{"compound": "CuAl2-type Mn2B(332) surface", "method": "DFT (r2SCAN)", "surface energy γ [J/m²]": 2.61}
{"compound": "Sn3SrSe4", "space_group": "Pm-3m", "method": "r2SCAN+rVV10", "formation enthalpy [eV per atom]": -0.92}
{"compound": "AlZnIrHf", "space_group": "F-43m", "method": "DFT (r2SCAN)", "calculated bandgap [eV]": 0.12}
{"compound": "ScSbSe2", "space_group": "P21/m", "method": "r2SCAN+rVV10", "V/N [A^3/atom]": 27.6}
{"compound": "AlO2H", "space_group": "Pmn21", "method": "r2SCAN+rVV10", "formation enthalpy [eV per atom]": -2.53, "measured": "AlO2H (boehmite, Cmcm): formation enthalpy -990.4 kJ/mol, or -2.566 eV/atom (298.15 K)"}
{"compound": "InNi3Co2", "space_group": "P4mm", "method": "DFT (r2SCAN)", "V/N [A^3/atom]": 12.1}
{"compound": "Zn3InGaN4", "space_group": "P63cm", "method": "DFT (r2SCAN)", "density ρ [g/cm3]": 6.48, "formation energy ΔE_cp relative to the most competing phases [meV atom⁻¹]": 51, "cohesive energy per atom [eV per atom]": 3.33}
{"compound": "Be2ZnSe3", "space_group": "Cc", "method": "r2SCAN+rVV10", "calculated bandgap [eV]": 3.32}
{"compound": "Pt4Fe3", "space_group": "R3", "method": "DFT (r2SCAN)", "bulk modulus B [GPa]": 217}
{"compound": "WIr2O6", "space_group": "Pna21", "method": "B3LYP", "calculated bandgap [eV]": 1.50}
{"compound": "V3BrF7", "space_group": "P42/mmc", "method": "r2SCAN+U", "bulk modulus B [GPa]": 53}
{"compound": "SrGe4", "space_group": "R-3m", "method": "r2SCAN+rVV10", "bulk modulus B [GPa]": 59}
{"compound": "Ni3Sc3Y2", "space_group": "P21/c", "method": "DFT (r2SCAN)", "V/N [A^3/atom]": 20.3}
{"compound": "ZrY2PbO6", "space_group": "R3", "method": "r2SCANh", "calculated bandgap [eV]": 4.42}
{"compound": "Mg2LaH7", "space_group": "P41212", "method": "DFT (r2SCAN)", "net spin moment [μ_B/atom]": 0.00}
{"compound": "Mn3Li8Si4O15", "space_group": "P21", "method": "r2SCAN+U", "formation enthalpy [eV per atom]": -2.66}